Relaxed structures from a DFT study of interstitial Zn at the As core of the Lomer edge dislocation in GaAs (F-43m)

They can include metastable forms and reference structures, such as a clean host or a free molecule. Learned potentials proposed many of the starting structures, and made any amorphous part.

The defect in the dipole's cell (As280Ga280Zn, charge -3, net moment 1 μB), relaxed in r2SCAN:
561
Lattice="19.9079 -20.1493 -2.0116 19.9108 20.1493 1.9971 0 0 16.0337" pbc="T T T"
Ga 20.033 -17.985 -0.018
As 18.164 -16.481 -0.017
As 22.112 -16.545 -0.013
Ga 24.455 -12.263 -0.011
Ga 16.551 -12.171 -0.006
Ga 20.462 -12.245 -0.01
Ga 12.629 -12.035 -0.001
As 26.52 -10.856 -0.01
As 18.533 -10.773 -0.008
As 22.466 -10.804 -0.01
As 10.615 -10.721 -0.003
As 14.632 -10.719 -0.006
Ga 8.637 -6.707 -0.005
Ga 12.592 -6.706 -0.007
Ga 16.486 -6.594 -0.009
Ga 20.351 -6.492 -0.014
Ga 24.372 -6.463 -0.015
Ga 28.529 -6.285 0.008
Ga 32.521 -6.286 0.007
As 10.614 -5.386 -0.006
As 6.737 -5.251 -0.006
As 14.493 -5.251 -0.008
As 18.331 -5.057 -0.009
As 22.286 -5.038 -0.011
As 26.325 -4.969 0
As 34.724 -4.968 -0.003
Ga 9.401 -1.254 -0.006
Ga 11.83 -1.255 -0.006
Ga 5.585 -0.829 -0.003
Ga 15.645 -0.828 -0.008
Ga 1.593 -0.742 -0.002
Ga 19.638 -0.741 -0.008
Ga 23.657 -0.693 -0.004
Ga 37.393 -0.692 -0.01
Ga 27.688 -0.63 0.018
Ga 33.363 -0.628 0.016
As 30.525 -4.709 0.162
As 19.757 -19.381 1.998
Ga 18.338 -15.083 1.998
Ga 22.301 -15.125 1.996
As 20.367 -13.661 1.997
As 24.378 -13.716 1.996
As 16.484 -13.548 1.998
Ga 10.615 -9.375 1.999
Ga 14.62 -9.371 1.997
Ga 18.529 -9.38 1.996
Ga 22.462 -9.359 1.995
Ga 26.516 -9.356 1.991
Ga 30.525 -9.344 1.996
As 8.61 -8.05 2
As 12.619 -8.05 1.998
As 16.567 -7.962 1.997
As 20.46 -7.912 1.995
As 24.457 -7.918 1.995
As 28.506 -7.833 1.991
Ga 10.615 -4.051 1.999
Ga 6.86 -3.89 1.998
Ga 14.37 -3.89 1.996
Ga 18.106 -3.643 1.994
Ga 22.027 -3.608 1.988
Ga 26.056 -3.501 1.989
Ga 34.992 -3.501 1.987
As 8.797 -2.531 1.997
As 12.433 -2.532 1.998
As 5.162 -2.22 2.004
As 16.068 -2.22 1.999
As 19.96 -2.144 2.001
As 23.897 -2.108 2.003
As 37.152 -2.107 1.997
Ga 8.216 1.919 1.999
Ga 13.016 1.919 1.996
Ga 4.115 2.111 1.998
Ga 17.118 2.111 1.992
Ga 21.108 2.164 1.987
Ga 25.016 2.24 1.983
Ga 36.037 2.241 1.977
Ga 28.74 2.571 2.027
Ga 32.313 2.572 2.025
As 10.616 3.131 1.998
As 6.285 3.485 2
As 14.947 3.484 1.997
As 19.028 3.603 1.994
As 22.978 3.667 1.987
As 26.741 3.893 1.983
As 34.312 3.894 1.98
As 30.526 4.136 2.037
Ga 8.612 7.756 2
Ga 12.621 7.755 1.999
Ga 16.685 7.886 1.997
Ga 20.679 7.904 1.995
Ga 24.589 7.978 1.996
Ga 28.511 8.114 1.998
As 10.616 9.284 2.003
As 14.62 9.293 2
As 18.675 9.344 1.997
As 22.607 9.376 1.994
As 26.508 9.43 1.995
Ga 24.655 13.555 1.991
Ga 16.769 13.686 1.993
Ga 20.789 13.657 1.991
As 18.855 15.111 1.994
As 22.809 15.092 1.994
As 27.903 -1.943 2.053
As 33.147 -1.941 2.05
Ga 30.523 -2.913 2.323
Ga 30.527 -0.71 3.943
Ga 20.031 -17.985 4.013
As 18.163 -16.479 4.015
As 22.111 -16.545 4.005
Ga 24.457 -12.26 4.001
Ga 16.551 -12.171 4
Ga 20.463 -12.244 4.003
Ga 12.629 -12.035 3.996
As 26.522 -10.85 3.999
As 18.533 -10.773 4.001
As 22.466 -10.803 4.001
As 10.614 -10.72 4.001
As 14.631 -10.719 4.001
Ga 8.638 -6.707 4.004
Ga 12.592 -6.706 4.003
Ga 16.484 -6.593 4.003
Ga 20.35 -6.489 4.001
Ga 24.372 -6.454 4.002
Ga 28.502 -6.305 3.982
Ga 32.546 -6.304 3.982
As 10.614 -5.385 4.004
As 6.738 -5.25 4.005
As 14.492 -5.25 4.003
As 18.328 -5.055 4.001
As 22.282 -5.031 3.999
As 26.317 -4.955 3.994
As 34.731 -4.955 3.991
As 30.523 -4.813 4.003
Ga 9.405 -1.264 4.005
Ga 11.826 -1.264 4.005
Ga 5.626 -0.831 4.007
Ga 15.605 -0.83 4.003
Ga 1.691 -0.745 4.01
Ga 19.541 -0.746 4.004
Ga 23.435 -0.71 4.003
Ga 37.616 -0.71 3.996
Ga 27.236 -0.547 4.005
Ga 33.817 -0.547 4.003
As 7.798 0.535 4.006
As 13.433 0.535 4.004
As 3.783 0.708 4.009
As 17.448 0.708 4.003
As 21.383 0.767 4.002
As 25.201 0.868 4.009
As 35.851 0.869 4.003
As 28.855 1.178 3.987
As 32.198 1.178 3.984
Ga 10.616 4.662 4.005
Ga 6.433 4.931 4.007
Ga 14.799 4.931 4.004
Ga 18.839 5.024 4.003
Ga 22.803 5.065 4.002
Ga 26.664 5.25 3.997
Ga 34.387 5.25 3.994
Ga 30.526 5.494 3.994
As 8.595 6.247 4.006
As 12.637 6.246 4.005
As 16.762 6.433 4.004
As 20.774 6.488 4.002
As 24.656 6.601 3.999
As 28.518 6.773 3.997
As 32.533 6.774 3.995
Ga 14.625 10.794 4.001
Ga 18.679 10.789 4.002
Ga 22.612 10.769 3.999
Ga 26.52 10.777 3.998
As 16.684 12.232 4.003
As 20.681 12.237 4
As 24.574 12.187 3.998
As 12.634 12.317 4.003
Ga 19.114 16.541 3.994
Ga 23.035 16.506 3.997
As 21.181 18.005 4.004
Zn 30.514 -3.281 5.92
As 28.063 -1.958 5.931
As 32.984 -1.956 5.927
As 19.607 -19.396 6.004
Ga 18.339 -15.082 6.018
Ga 22.298 -15.125 6.01
As 20.366 -13.659 6.012
As 24.376 -13.716 6.006
As 16.489 -13.541 6.009
Ga 10.615 -9.376 6.004
Ga 14.619 -9.372 6.005
Ga 18.527 -9.381 6.007
Ga 22.462 -9.358 6.007
Ga 26.52 -9.353 6.005
Ga 30.524 -9.341 6
As 8.611 -8.05 6.008
As 12.618 -8.05 6.006
As 16.566 -7.963 6.007
As 20.458 -7.913 6.007
As 24.457 -7.918 6.005
As 28.509 -7.824 5.996
Ga 10.615 -4.051 6.009
Ga 6.856 -3.89 6.012
Ga 14.375 -3.89 6.011
Ga 18.121 -3.643 6.008
Ga 22.066 -3.606 6.008
Ga 26.155 -3.488 5.998
Ga 34.893 -3.486 5.994
As 8.794 -2.532 6.011
As 12.435 -2.533 6.011
As 5.153 -2.223 6.009
As 16.077 -2.222 6.005
As 19.984 -2.149 6.002
As 23.954 -2.112 5.991
As 37.095 -2.11 5.985
Ga 8.215 1.919 6.014
Ga 13.016 1.919 6.011
Ga 4.113 2.111 6.018
Ga 17.119 2.111 6.012
Ga 21.109 2.164 6.017
Ga 25.013 2.241 6.027
Ga 36.038 2.242 6.022
Ga 28.744 2.564 5.954
Ga 32.305 2.564 5.952
As 10.616 3.131 6.013
As 6.284 3.485 6.013
As 14.947 3.485 6.011
As 19.029 3.604 6.012
As 22.977 3.669 6.019
As 26.744 3.888 6.008
As 34.305 3.888 6.005
As 30.525 4.136 5.951
Ga 8.612 7.759 6.011
Ga 12.621 7.759 6.01
Ga 16.684 7.889 6.009
Ga 20.678 7.905 6.008
Ga 24.589 7.978 6.002
Ga 28.512 8.114 5.995
As 10.616 9.286 6.011
As 14.619 9.299 6.009
As 18.675 9.346 6.008
As 22.608 9.377 6.004
As 26.509 9.43 6.001
Ga 24.656 13.556 6.003
Ga 16.768 13.695 6.01
Ga 20.79 13.66 6.006
As 18.859 15.118 6.004
As 22.812 15.094 6.004
Ga 30.526 5.467 7.946
Ga 19.981 -18 8.01
As 22.076 -16.557 8.009
As 18.104 -16.508 8.011
Ga 24.455 -12.261 8.01
Ga 16.548 -12.168 8.012
Ga 20.462 -12.241 8.014
Ga 12.621 -12.042 7.997
As 26.521 -10.854 8.008
As 18.531 -10.772 8.013
As 22.466 -10.802 8.011
As 10.614 -10.72 8.008
As 14.624 -10.723 8.006
Ga 8.638 -6.709 8.014
Ga 12.592 -6.708 8.012
Ga 16.486 -6.595 8.014
Ga 20.355 -6.489 8.012
Ga 24.379 -6.456 8.008
Ga 28.509 -6.314 8.003
Ga 32.541 -6.314 8.002
As 10.614 -5.387 8.014
As 6.736 -5.252 8.016
As 14.493 -5.252 8.014
As 18.333 -5.058 8.012
As 22.293 -5.035 8.011
As 26.339 -4.963 7.998
As 34.71 -4.962 7.994
As 30.525 -4.774 7.955
Ga 9.4 -1.254 8.014
Ga 11.831 -1.254 8.014
Ga 5.579 -0.83 8.015
Ga 15.651 -0.829 8.011
Ga 1.581 -0.744 8.015
Ga 19.65 -0.744 8.009
Ga 23.68 -0.698 7.998
Ga 37.371 -0.696 7.993
Ga 27.741 -0.647 7.963
Ga 33.309 -0.647 7.959
As 7.77 0.53 8.014
As 13.46 0.53 8.012
As 3.716 0.699 8.016
As 17.514 0.699 8.01
As 21.533 0.752 8.008
As 25.557 0.834 8.007
As 35.495 0.835 8.002
As 29.274 1.286 7.995
As 31.777 1.286 7.994
Ga 10.616 4.663 8.018
Ga 6.431 4.931 8.018
Ga 14.802 4.931 8.015
Ga 18.842 5.024 8.016
Ga 22.802 5.067 8.022
Ga 26.659 5.264 7.998
Ga 34.392 5.265 7.995
As 8.593 6.247 8.016
As 12.639 6.246 8.015
As 16.764 6.433 8.015
As 20.775 6.49 8.017
As 24.65 6.608 8.011
As 28.526 6.767 7.99
As 32.524 6.768 7.988
Ga 14.621 10.797 8.015
Ga 18.679 10.79 8.013
Ga 22.614 10.768 8.01
Ga 26.521 10.777 8.006
As 16.684 12.231 8.013
As 20.682 12.236 8.011
As 24.575 12.186 8.008
As 12.631 12.325 8.006
Ga 19.075 16.545 8.013
Ga 23.02 16.505 8.011
As 21.157 18 8.005
As 19.583 -19.402 10.013
Ga 18.318 -15.095 10.01
Ga 22.286 -15.132 10.011
As 20.351 -13.669 10.011
As 24.368 -13.722 10.011
As 16.475 -13.548 10.013
Ga 10.615 -9.381 10.017
Ga 14.614 -9.38 10.015
Ga 18.529 -9.378 10.015
Ga 22.464 -9.357 10.014
Ga 26.516 -9.36 10.012
Ga 30.525 -9.355 10.011
As 8.612 -8.053 10.018
As 12.617 -8.053 10.016
As 16.562 -7.968 10.016
As 20.462 -7.911 10.015
As 24.461 -7.916 10.013
As 28.511 -7.835 10.005
Ga 10.615 -4.05 10.017
Ga 6.849 -3.885 10.018
Ga 14.382 -3.885 10.017
Ga 18.146 -3.638 10.014
Ga 22.115 -3.597 10.011
Ga 26.214 -3.517 10.004
Ga 34.836 -3.517 10.001
Ga 30.526 -3.387 9.998
As 8.793 -2.53 10.017
As 12.438 -2.531 10.018
As 5.135 -2.225 10.018
As 16.095 -2.225 10.014
As 20.024 -2.152 10.012
As 24.034 -2.115 10.007
As 37.016 -2.115 10.001
As 28.2 -2.019 9.996
As 32.849 -2.019 9.993
Ga 8.2 1.915 10.019
Ga 13.032 1.915 10.016
Ga 4.083 2.104 10.021
Ga 17.149 2.104 10.015
Ga 21.16 2.149 10.014
Ga 25.095 2.198 10.014
Ga 35.957 2.199 10.007
Ga 28.794 2.631 9.992
Ga 32.257 2.632 9.991
As 10.616 3.125 10.018
As 6.265 3.479 10.019
As 14.967 3.479 10.016
As 19.065 3.592 10.015
As 23.036 3.641 10.016
As 26.767 3.897 10.007
As 34.283 3.897 10.004
As 30.525 4.235 9.998
Ga 8.612 7.757 10.02
Ga 12.621 7.757 10.019
Ga 16.686 7.887 10.019
Ga 20.679 7.908 10.019
Ga 24.593 7.981 10.014
Ga 28.519 8.107 9.995
As 10.616 9.286 10.016
As 14.62 9.295 10.017
As 18.675 9.346 10.018
As 22.609 9.378 10.015
As 26.515 9.426 10.007
Ga 24.655 13.554 10.015
Ga 16.762 13.694 10.016
Ga 20.785 13.661 10.016
As 18.848 15.114 10.016
As 22.807 15.091 10.015
Ga 19.986 -17.997 12.013
As 22.079 -16.556 12.014
As 18.112 -16.501 12.012
Ga 24.456 -12.263 12.013
Ga 16.549 -12.169 12.015
Ga 20.46 -12.246 12.011
Ga 12.622 -12.042 12.034
As 26.522 -10.855 12.015
As 18.532 -10.774 12.014
As 22.464 -10.807 12.012
As 10.615 -10.721 12.025
As 14.625 -10.724 12.023
Ga 8.637 -6.707 12.022
Ga 12.593 -6.706 12.02
Ga 16.489 -6.592 12.017
Ga 20.362 -6.484 12.017
Ga 24.38 -6.457 12.017
Ga 28.478 -6.352 12.024
Ga 32.573 -6.352 12.022
As 10.614 -5.386 12.021
As 6.734 -5.25 12.021
As 14.495 -5.25 12.019
As 18.339 -5.055 12.017
As 22.303 -5.028 12.017
As 26.346 -4.962 12.019
As 34.703 -4.962 12.016
As 30.525 -4.823 12.043
Ga 9.399 -1.252 12.02
Ga 11.832 -1.252 12.021
Ga 5.569 -0.83 12.023
Ga 15.661 -0.829 12.018
Ga 1.562 -0.745 12.024
Ga 19.669 -0.745 12.018
Ga 23.709 -0.704 12.016
Ga 27.804 -0.651 12.02
Ga 33.247 -0.651 12.017
Ga 37.341 -0.703 12.01
As 7.764 0.528 12.022
As 13.466 0.528 12.019
As 3.702 0.696 12.024
As 17.528 0.696 12.018
As 21.556 0.747 12.017
As 25.595 0.817 12.018
As 35.456 0.818 12.012
As 29.279 1.312 12.015
As 31.772 1.313 12.013
Ga 10.616 4.658 12.021
Ga 6.425 4.927 12.022
Ga 14.808 4.927 12.019
Ga 18.855 5.017 12.017
Ga 22.822 5.054 12.015
Ga 26.68 5.261 12.015
Ga 34.371 5.261 12.012
Ga 30.526 5.52 12.015
As 8.591 6.241 12.021
As 12.641 6.241 12.02
As 16.773 6.426 12.019
As 20.79 6.48 12.016
As 24.665 6.6 12.015
As 28.519 6.792 12.014
As 32.532 6.793 12.012
Ga 14.626 10.789 12.021
Ga 18.677 10.792 12.02
Ga 22.612 10.772 12.017
Ga 26.527 10.769 12.016
As 16.68 12.233 12.02
As 20.678 12.238 12.02
As 24.579 12.181 12.017
As 12.63 12.314 12.015
Ga 22.995 16.511 12.017
Ga 19.026 16.552 12.016
As 21.117 17.998 12.016
As 19.62 -19.392 14.02
Ga 18.339 -15.083 14.012
Ga 22.299 -15.127 14.015
As 20.366 -13.661 14.015
As 24.376 -13.718 14.016
As 16.493 -13.539 14.018
Ga 10.615 -9.376 14.028
Ga 14.62 -9.373 14.023
Ga 18.527 -9.383 14.019
Ga 22.461 -9.363 14.016
Ga 26.518 -9.358 14.022
Ga 30.525 -9.35 14.021
As 8.611 -8.051 14.026
As 12.618 -8.051 14.024
As 16.567 -7.964 14.021
As 20.459 -7.915 14.017
As 24.457 -7.923 14.016
As 28.512 -7.829 14.041
Ga 10.615 -4.049 14.024
Ga 6.85 -3.885 14.024
Ga 14.381 -3.885 14.023
Ga 18.143 -3.639 14.022
Ga 22.11 -3.598 14.024
Ga 26.206 -3.516 14.033
Ga 34.844 -3.516 14.03
As 8.793 -2.529 14.024
As 12.437 -2.531 14.024
As 5.137 -2.224 14.028
As 16.093 -2.224 14.023
As 20.02 -2.151 14.024
As 24.027 -2.114 14.027
As 37.023 -2.113 14.021
As 28.192 -2.019 14.045
As 32.858 -2.018 14.043
Ga 8.202 1.915 14.025
Ga 13.03 1.915 14.022
Ga 4.086 2.105 14.026
Ga 17.145 2.105 14.02
Ga 21.154 2.151 14.017
Ga 25.082 2.208 14.014
Ga 35.969 2.209 14.008
Ga 28.794 2.626 14.04
Ga 32.257 2.628 14.038
As 10.616 3.125 14.024
As 6.267 3.48 14.025
As 14.965 3.479 14.022
As 19.061 3.593 14.021
As 23.028 3.647 14.016
As 26.768 3.895 14.022
As 34.284 3.896 14.019
As 30.525 4.232 14.03
Ga 8.611 7.754 14.024
Ga 12.622 7.754 14.023
Ga 16.685 7.886 14.021
Ga 20.68 7.903 14.016
Ga 24.591 7.98 14.016
Ga 28.519 8.107 14.033
As 10.616 9.283 14.027
As 14.619 9.294 14.025
As 18.676 9.342 14.019
As 22.609 9.375 14.017
As 26.515 9.424 14.023
Ga 24.652 13.557 14.018
Ga 16.762 13.693 14.025
Ga 20.779 13.666 14.022
As 18.838 15.121 14.023
As 22.802 15.094 14.02
Ga 30.526 -3.398 14.101
As 7.773 0.531 16.03
As 13.457 0.531 16.028
As 3.724 0.701 16.032
As 17.507 0.702 16.025
As 21.519 0.756 16.024
As 25.528 0.847 16.021
As 35.524 0.849 16.015
As 29.271 1.273 16.034
As 31.782 1.275 16.032
Ga 10.616 4.661 16.026
Ga 6.431 4.929 16.028
Ga 14.801 4.929 16.025
Ga 18.842 5.022 16.021
Ga 22.802 5.065 16.016
Ga 26.656 5.267 16.026
Ga 34.396 5.268 16.023
As 8.594 6.245 16.028
As 12.638 6.244 16.027
As 16.764 6.431 16.025
As 20.775 6.488 16.02
As 24.648 6.609 16.019
As 28.525 6.767 16.037
As 32.526 6.768 16.035
Ga 14.623 10.791 16.031
Ga 18.68 10.785 16.023
Ga 22.613 10.767 16.021
Ga 26.521 10.776 16.024
As 16.684 12.226 16.024
As 20.681 12.234 16.022
As 24.574 12.185 16.021
Ga 22.998 16.51 16.025
Ga 19.031 16.552 16.03
As 21.121 17.998 16.027
Ga 30.526 5.469 16.078
As 12.629 12.32 16.051
